First-principles data

The O atom (of those within 4 Å) whose 1s level changes most at interstitial H (charge -1) in amorphous indium gallium oxide with an atomic In:Ga ratio of 1:1 was studied in LAK on r2SCAN geometries (remark: such values missed their lab check; a learned potential made the glass; some sites include a lasting rearrangement of the glass; most sites probably have a lower form), where its absolute value of C_Q(¹⁷O), averaged over 16 sites equals 3.69 MHz, its ¹⁷O NMR quadrupolar coupling magnitude abs(C_Q), lowest of 16 sites equals 1.56 MHz, its max abs(C_Q) of ¹⁷O over 16 sites equals 5.51 MHz, its standard deviation (1σ) of the magnitude of the ¹⁷O quadrupolar coupling constant C_Q over 16 sites equals 1.19 MHz, its mean magnitude of the ¹⁷O quadrupolar coupling constant C_Q over the 5 sites coordinated by 2 In and 1 Ga equals 3.93 MHz and its mean magnitude of the ¹⁷O quadrupolar coupling constant C_Q over the 6 sites coordinated by 1 In and 2 Ga equals 4.57 MHz.
Within HSE06 on r2SCAN geometries, a hydroxyl's O at interstitial H (charge -1; with two electrons trapped on metals) in amorphous indium gallium oxide with an atomic In:Ga ratio of 3:1 (remark: such values missed their lab check; a learned potential made the glass; most sites may ionize in a larger cell; some sites aren't minima in HSE06; some sites include a lasting rearrangement of the glass; most sites are probably less stable than at charge +1) is found to have an absolute value of C_Q(¹⁷O), averaged over 15 sites of 5.57 MHz, a ¹⁷O NMR quadrupolar coupling magnitude abs(C_Q), lowest of 15 sites of 1.40 MHz, a max abs(C_Q) of ¹⁷O over 15 sites of 7.36 MHz, a standard deviation (1σ) of the magnitude of the ¹⁷O quadrupolar coupling constant C_Q over 15 sites of 1.48 MHz, a size of the quadrupole coupling C_Q of ¹⁷O (mean over the 6 sites where it's bonded to 2 In) of 6.17 MHz and a size of the quadrupole coupling C_Q of ¹⁷O (mean over the 5 sites where it's bonded to 3 In) of 4.25 MHz.